First-principles data

Crystal & Symmetry & Theory & Volume [Å³/atom] \\
\hline
hexagonal Ca$_3$CuAl$_3$Si$_2$ & #189 & MACE-MPA-0 (machine-learned potential) & 19.8 \\
monoclinic La$_3$Tl$_3$S$_3$TeSe$_2$ & #8 & MACE-MPA-0 (machine-learned potential) & 32.4 \\